Computed values

Compound, Case, Method, Remark, Result
Ir(CF3C(O)CC(CF3)O) surface species on the (111) facet of Ir, -, r2SCAN+rVV10//rev-vdW-DF2, the same calculation in rev-vdW-DF2 missed its lab check, "energy of formation from Ir(s), H2O(g), CH4(g), HF(g) and H2(g) 10.78 eV"
atomic O coadsorbed with acetylacetonate on Ru(0001) (acac preadsorbed at 1.9 per nm²), "1.59 nm² cell, acac: acetylacetonate", rev-vdW-DF2, this method missed its lab check on clean surfaces, reaction energy of formation from gaseous H2O and gaseous H2 -0.39 eV
atomic H coadsorbed with 11.6 preadsorbed C atoms per nm² on Mo(110), in-plane cell area 1.12 nm², rev-vdW-DF2, this method missed its lab check on clean surfaces; the surface itself rearranges; the layer has a lower arrangement that the search missed; the search may have missed a lower arrangement of the layer; may include a further rebuilding of the surface, formation energy relative to H2(g) -0.64 eV; change in adsorption energy relative to the clean surface (positive = weaker binding) 0.07 eV
HCO adsorbed on Rh(111) precovered with 6.0 CO per nm², 1.01 nm² cell, RPBE//rev-vdW-DF2, the same calculation in rev-vdW-DF2 missed its lab check on clean surfaces, "formation energy E_f with respect to gaseous CH4, H2O and H2 2.01 eV"
peroxide O-O bond arising from self-trapping of holes (net charge +2) in the amorphous InGaZnO4 network, "on atoms up to a few Å from a valence-band-edge O atom initially bound to Ga at 1.87 Å and to Zn at 1.94 and 2.07 Å, Fermi energy at the conduction band edge, with respect to the perfect film", HSE06, "a learned potential made the glass; not checked against measurements, and a related check on crystals missed; one site in one model", "defect formation energy, q = +2 3.05 eV"